First-principles data

When CdB₂O₄ (I4/m, no. 87) (uniaxially strained by -1.2% along [001]) is calculated with GLLB-SC, the electron band mass is 0.66 m_e.
We ran PET-OMat-S (machine-learned potential) on CeGa (Cmcm) (+2% biaxial strain in the (001) plane) and found that its cell volume per atom is 26.1 A^3/atom.